At the r²SCAN+rVV10 level, (cyclopentadienyl)tris(dimethylamido)hafnium adsorbed on a full inhibitor layer of benzotriazole (bound by benzotriazole + OH* → C6H4N3* + H2O; 2.1 per nm²), less one molecule per cell, on amorphous SiO$_2$ with 4.1×10¹⁴ OH/cm² (surface cell area 1.45 nm²) (remark: not checked against measurements; one patch of a glass that a learned potential made; the reference layer relaxed to a lower form; the slab has a lower form) shows an energy of molecular adsorption, with negative values meaning bound of -0.96 eV.

At the HSE06 on r²SCAN geometries level, an O atom (bonded to 2 In and 1 Ga; 2.41 Å from the defect) at an O vacancy (charge +2; the missing O was bonded to 2 In and 1 Ga; nearest metals In at 2.0 Å, In at 2.4 Å, Ga at 2.6 Å, Ga at 3.0 Å and Ga at 3.4 Å) in amorphous In-Ga-Zn oxide (In:Ga:Zn = 3:2:1) (remark: such values missed their lab check; a learned potential made the glass) shows a ¹⁷O QCC (C_Q) of 5.24 MHz.